RPBE molecular dynamics gives one impact of a neutral 25 eV O atom on clean (110) surface of tungsten (normal incidence, impact parameter 0.87 Å to a topmost W and 0.84 Å to a second W 2.1 Å below the top, T = 0 K) (remark: not checked against measurements; one trajectory, not a mean) a final translational energy E_f of scattered O of 17.72 eV and an E_out/E_in for reflected O of 70.9 %.